## (11-20)-oriented rhombohedral cobalt aluminide surface (space group R-3m, #166), t_film = 5.4 Å
DFT-LDA results
magnetic moment: 0.36 μB per atom